Task: estimate the DFT-r2SCAN result for TiFe2Zn [Fm-3m].
Answer: net moment 0.96 μB per atom

Task: estimate the r2SCAN+rVV10 result for B2SeS2 [P-4m2].
Answer: net moment 0.00 μB per atom